DFT results

| Compound | Space group | Case | Functional | Remark | Result |
|---|---|---|---|---|---|
| interstitial H in amorphous In-Ge-O with an In/Ge atomic ratio of 5/1 | - | mean over 3 sites with 1 In around the site | DFT-HSE06 | a learned potential made the glass; not checked against measurements; in r2SCAN it would probably ionise first at some sites | lowest barrier for a single H hop between metal atoms, charge state -1 0.88 eV |
| InGaZnO4 (indium gallium zinc oxide) | - | struck O lattice atom, layered, Ga/Zn-ordered structure, axes b < a < c, bonded to 3 In and 1 Zn, 182-atom cell at 0 K, kicked along [0.54 -0.85 1], 38° from pointing at a bonded neighbour, on a line that passes 0.7 Å from the O atom 4.7 Å ahead | r2SCAN molecular dynamics | this method missed its lab check in oxides; may be off, as a trajectory didn't conserve energy well; from the kinematics of one head-on collision with a free atom | threshold H ion energy for any lasting displacement damage 80.7 eV; threshold He ion energy for any lasting displacement damage 28.1 eV; threshold B ion energy for any lasting displacement damage 18.7 eV; threshold F ion energy for any lasting displacement damage 18.1 eV; threshold Ar ion energy for any lasting displacement damage 22.0 eV; threshold As ion energy for any lasting displacement damage 31.0 eV |
| clean (110) surface of tantalum | - | O atom (bonded to C, and to 3 Ta of the surface; one of 4 alike) of intact adsorbed Mo(CO)6, coverage 0.81 per nm² | r2SCAN ΔSCF on r2SCAN+rVV10 geometries | not checked against measurements | core-level shift (CLS) of O 1s, after addition of the surface's pre-adsorption work function, with respect to O bound to C in the free hexacarbonylmolybdenum(0) molecule -2.70 eV; initial-state part of the O 1s shift (relative to O bonded to C in gaseous hexacarbonylmolybdenum, after adding the adsorbate-free surface's work function) 0.27 eV; final-state (screening) part of the O 1s shift (relative to O bonded to C in gaseous hexacarbonylmolybdenum, after adding the adsorbate-free surface's work function) -2.97 eV |
| cleavage of hydrogen from surface-bound AlH3Cl, with AlH2Cl and H both staying adsorbed, on Ni2Al3(10-11) terminated by aluminum | - | - | rev-vdW-DF2 | this method missed its lab check | intrinsic activation energy of the surface step, from the adsorbed reactant 0.40 eV |
| cubic aluminium arsenide | - | Be at the Al position complexed with O at the As position, in its lowest form at each charge | DFT-r2SCAN | not checked against measurements | P_min (q = 0), lowest principal value of the elastic dipole tensor P_ij (P > 0 for expansion) -18.8 eV; P_2 (q = 0), elastic dipole tensor eigenvalue with P_1 ≤ P_2 ≤ P_3 (positive for expansion) -18.8 eV; highest principal component of the elastic dipole tensor, P_max (charge state 0, positive for expansion of the host) -4.4 eV |
| gas-phase dissociation PCl2(hmds) → PCl(hmds) + Cl | - | hmds: bis(trimethylsilyl)amido | B2GP-PLYP-D3(BJ)//ωB97X-D3(BJ) | not checked against measurements | D_0 3.31 eV |
| N2* → 2 N* on NH-precovered Ir(211) (9.1 NH/nm²) | - | 1.09 nm² cell | optB88-vdW//rev-vdW-DF2 | the same calculation in rev-vdW-DF2 missed its lab check on clean surfaces' barriers; the barrier may be too high, as the path starts above the reactants' lowest state | reverse E_a relative to isolated adsorbed products 0.99 eV; E_TS − E(gas-phase reactant) 2.32 eV; ΔΔE_TS (covered − clean, each vs. gas phase) 1.64 eV |
| h-boron nitride | P6_3/mmc | B vacancy, net spin 2 μB at charge -1 and 1 μB at charge -2 | DFT-r2SCAN | one vibration describes it poorly; the carrier changes its orbital on the way; such barriers missed their lab check, and real ones can be far lower | activation barrier for capture of a hole at charge -2, Marcus model 1.33 eV |